SnGeSb₃O₁₀ (C2)
functional: PBEsol
remark: doubtful: the cell and its end members may not have kept one structure
energy of mixing from Sn2Sb3O10 and Ge2Sb3O10 in the C2/m structure: -0.321 meV/atom